DFT results

With DFT-PBEsol, we obtain for a neutral V_Te center (site 2 of 4) in Pb₂SnSeTe₂ in P1 (24-atom cell, from the pure elements) a formation energy of 1.91 eV.
Calculations on Hg substituting for Tl in Li2TlI3 in P-4m2 (1 in 4) with HLE17 (remark: doubtful) yield a total magnetic moment per cell of 0.333 μB and a max. atomic spin moment m_s of 0.084 μB.
Calculations on the (100) surface of Pt₄Ni₃Ga in I4/mmm (7.7 Å film) with DFT-HSE06 (remark: doubtful: it includes the strain energy of another functional's geometry) yield an E_surf of 1.81 J/m2.
With PET-MAD-S 1.6 (machine-learned potential), we obtain for a Se_Te center (next to 2 Hg and 2 Mg) in MgHg₂Te₃ in Cm (1 in 18) a substitution energy E_sub of -0.33 eV.
With DFT-PBEsol, we obtain for Sr₂PdNi₃As₄ in P-4m2 an enthalpy of formation of -0.72 eV per atom.
Calculations on Sc₂ZnAl₃ in R-3m with DFT (LDA) yield a density of electronic states g(E) within roughly 0.4 eV on either side of the Fermi level of 0.702 states/eV per atom.
With DFT-r2SCAN, we obtain for the (101) surface of SrGaAlS₄ in P4/nbm (9.2 Å film) an electron affinity (EA) of 3.25 eV.
Calculations on Ti₂Pt₂S₅O₃ in Cm with DFT-PBEsol yield an enthalpy of formation of -1.13 eV per atom.
With DFT-PBEsol, we obtain for the (100) surface of KBiO₂ in C2/c (15.9 Å film) a VBM depth below vacuum of 5.29 eV.
Calculations on Nb₆WRh in I4/mmm with MVS yield a density of electronic states g(E) within roughly 0.4 eV on either side of the Fermi level of 0.732 states/eV per atom.
With SG4, we obtain for a neutral V_Ti center (4-fold site) in Ti₄ZnN₂ in Cmcm (42-atom cell, from the pure elements) (remark: doubtful: it includes the strain energy of another functional's geometry) a formation energy of 5.19 eV.
With DFT (LDA), we obtain for CaNiCu4 in P-6m2 a density of electronic states g(E) within roughly 0.4 eV on either side of the Fermi level of 0.377 states/eV per atom.